Compound; Symmetry; Theory; Bulk modulus B [GPa]
Ru2Y3Ge3; Cmcm; r2SCAN meta-GGA; 108
ZnSrOS; P63mc; r2SCAN meta-GGA; 70
LaRbF4; Pnma; r2SCAN meta-GGA; 59
α-Al2Ca3N4; -; r2SCAN meta-GGA; 113